## ScTlS₂ (space group P6₃/mmc), +3.6% shear strain between [0001] and [1-100]
LDA results
harmonic average of the effective mass of holes over crystal directions: 0.293 m₀
E(ε) − E(0): 2.945 meV per atom
τ_shear: 1.201 GPa